{"compound": "Zr6CN5", "space_group": "No. 123", "method": "SevenNet-l3i5 (machine-learned potential)", "frequency of the lowest Γ-point optical mode (negative values denote imaginary frequencies) [1/cm]": 84.36}
{"compound": "In2S3", "space_group": "No. 12", "method": "PET-OMat-S (machine-learned potential)", "frequency of the lowest Γ-point optical mode (negative values denote imaginary frequencies) [1/cm]": 27.97}
{"compound": "Cd7Sn", "space_group": "No. 225", "system": "same cell size and shape as Ag7Sn", "method": "r2SCAN", "frequency of the lowest Γ-point optical mode (negative values denote imaginary frequencies) [1/cm]": 68.46}
{"compound": "Cd4SSe2Te", "space_group": "P-4m2", "method": "PBEsol+D3(BJ)-ATM", "frequency of the lowest Γ-point optical mode (negative values denote imaginary frequencies) [1/cm]": 28.00}
{"compound": "Nb5Mo3", "space_group": "Cmmm", "method": "PBEsol", "frequency of the lowest Γ-point optical mode (negative values denote imaginary frequencies) [1/cm]": 117.8, "λ": 0.397, "electronic MFP λ_e (T = 300 K) [nm]": 9.810}
{"compound": "SbTe5", "space_group": "No. 10", "system": "under biaxial strain of +2% in the (001) plane", "method": "HSE06", "frequency of the lowest Γ-point optical mode (negative values denote imaginary frequencies) [1/cm]": -73.91}
{"compound": "CaHOF", "space_group": "No. 160", "method": "vdW-DF3-opt2", "frequency of the lowest Γ-point optical mode (negative values denote imaginary frequencies) [1/cm]": 237.5}
{"compound": "Ga4GeSb2Se", "space_group": "I-42m", "method": "SevenNet-0 (machine-learned potential)", "frequency of the lowest Γ-point optical mode (negative values denote imaginary frequencies) [1/cm]": 61.83}
{"compound": "ordered In0.25Al0.75S", "space_group": "No. 186", "method": "r2SCAN+D3(BJ)", "frequency of the lowest Γ-point optical mode (negative values denote imaginary frequencies) [1/cm]": 14.75}
{"compound": "Zn3V2O8", "space_group": "P-1", "system": "at 10 GPa", "method": "r2SCAN", "frequency of the lowest Γ-point optical mode (negative values denote imaginary frequencies) [1/cm]": -74.83}
{"compound": "Na5CuO4", "space_group": "No. 12", "method": "r2SCAN", "frequency of the lowest Γ-point optical mode (negative values denote imaginary frequencies) [1/cm]": 126.9}
{"compound": "L21 MnCo2Ge", "system": "under biaxial strain of -3% in the (001) plane", "method": "r2SCAN", "frequency of the lowest Γ-point optical mode (negative values denote imaginary frequencies) [1/cm]": 219.8}
{"compound": "PdSn2", "space_group": "No. 225", "system": "under uniaxial strain of -1.5% in the [001] direction", "method": "r2SCAN", "frequency of the lowest Γ-point optical mode (negative values denote imaginary frequencies) [1/cm]": 124.4}
{"compound": "ZrVSn", "space_group": "No. 129", "method": "r2SCAN", "frequency of the lowest Γ-point optical mode (negative values denote imaginary frequencies) [1/cm]": 79.58}
{"compound": "Ag2CuIn", "space_group": "No. 139", "system": "same cell size and shape as Pd2CuIn", "method": "r2SCAN", "frequency of the lowest Γ-point optical mode (negative values denote imaginary frequencies) [1/cm]": 126.1}
{"compound": "TiZnB", "space_group": "No. 164", "method": "PBEsol", "frequency of the lowest Γ-point optical mode (negative values denote imaginary frequencies) [1/cm]": 95.04, "phonon-limited in-plane resistivity ρ_ab at 300 K [μΩ-cm]": 25.78, "c-axis ρ_e-ph at 300 K [μΩ-cm]": 89.81, "λ": 0.486, "electronic MFP λ_e (T = 300 K) [nm]": 6.778}